Calculated properties

At the GLLB-SC level, Rb2ZrI3Br3 in R-3m, No. 166 (at 1 GPa) shows a calculated band-gap energy of 3.29 eV. At the DD-r2SCANH level, Sr2GaSe4 in P2_1/c, No. 14 shows a calculated band-gap energy of 1.91 eV.